Calculated properties

Compound; Space group; System; observed; Method; Remark; Result
K2HfBr6; C2/m, no. 12; at the lattice parameters of Tl2HfBr6; -; HSE06 hybrid DFT; -; theoretical minimum direct band gap 4.425 eV
Na2InI3; Immm, no. 71; -; -; HSE06 hybrid DFT; -; theoretical minimum direct band gap 2.982 eV
HfTi4S3Se7; P3m1; on the lattice of HfSn4S3Se7; -; HSE06+D3(BJ); -; theoretical minimum direct band gap 0.808 eV
Ga4AlBN6; R3, no. 146; under 6 GPa; -; HSE06 hybrid DFT; -; theoretical minimum direct band gap 4.298 eV
Pb3ZnSTe3; R3m; -; -; r²SCAN0; doubtful: this method may have relaxed the cell to another structure than the given one; theoretical minimum direct band gap 1.859 eV
ordered Ge0.125Si0.875; P-4m2, no. 115; -; -; r2SCAN meta-GGA; -; theoretical minimum direct band gap 0.876 eV
stibnite-type Bi2S3; -; under biaxial strain of +1.5% in the (100) plane; Bi2S3 (Pnma): smallest direct gap = 1.7 eV (electrodeposited film); r²SCAN+D3(BJ); -; theoretical minimum direct band gap 1.702 eV
B5P3AsSb; R3m, no. 160; +3.6% shear, axes [1-100] and [0001]; -; HSE06 hybrid DFT; -; "theoretical minimum direct band gap 2.453 eV; strain energy 6.682 meV atom⁻¹; shear stress component 4.460 GPa"
ordered InP0.25As0.5Sb0.25; I-4, no. 82; -; -; r²SCANh; -; theoretical minimum direct band gap 0.574 eV
KCuH2; C2/m, no. 12; ε_[001] = +2%, uniaxial; -; HSE06 hybrid DFT; -; theoretical minimum direct band gap 2.573 eV
ordered GaAs0.25Sb0.75; Pmm2, no. 25; -; GaAs0.25Sb0.75 (alloy, F-43m): band gap = 0.68 eV (polycrystal, 300 K, optical); ωB97X; -; theoretical minimum direct band gap 4.604 eV
TiPtSSe3; P3m1; on the lattice of ZrPtSSe3; -; r²SCAN+D3(BJ); doubtful: the gap is so narrow that the bands may be crossed or inverted; theoretical minimum direct band gap 0.088 eV
Ba2Sc2O5; C2/m, no. 12; at the lattice parameters of Ba2In2O5; -; DFT-LDA; -; theoretical minimum direct band gap 3.744 eV
CuPN2; I-42d; -; -; M06; -; theoretical minimum direct band gap 4.759 eV
MgTiSiO5; Cc, no. 9; -; -; HSE06 hybrid DFT; -; theoretical minimum direct band gap 4.758 eV
ordered Ga0.6Al0.4As0.6P0.4; Cm, no. 8; +2.25% shear, axes [001] and [010]; -; HSE06 hybrid DFT; -; "theoretical minimum direct band gap 2.123 eV; strain energy 2.157 meV atom⁻¹; shear stress component 1.402 GPa"